Calculated properties

r²SCAN gives W diffusion along the Σ7 (21-30)[0001] symmetric tilt grain boundary in hcp Ru (remark: this method missed its lab check; may depend on the cell's width) a migration activation energy E_m of interstitial(cy) W parallel to [4-510] of 4.08 eV.